{"formula": "monoclinic PbTeO4", "sg": "C2/c", "xc": "r2SCAN shifted to the HSE06 gap", "static index of refraction (electronic only)": 2.19, "optical dielectric constant": 4.81, "n at 589 nm": 2.27, "optical birefringence (λ → ∞)": 0.071, "Δn(589 nm)": 0.075, "Abbe number": 19}
{"formula": "Tl2MnGeTe4", "sg": "I-42m", "xc": "r2SCAN+rVV10 shifted to the HSE06 gap", "static index of refraction (electronic only)": 3.46, "optical dielectric constant": 12.0, "n at 589 nm": 4.14, "optical birefringence (λ → ∞)": 0.180, "Δn(589 nm)": 0.190, "direct optical absorption onset E_onset at 1 μm⁻¹ [eV]": 1.19}